DFT results

| crystal | method | ΔE_v (ScPdSb relative to Ga2Te5) [eV] | ΔE_c (ScPdSb relative to Ga2Te5) [eV] |
|---|---|---|---|
| ScPdSb(110) [F-43m] grown on Ga2Te5(101) [I4/m] | r2SCAN+rVV10 with HSE06 band edges | 1.12 | 0.0277 |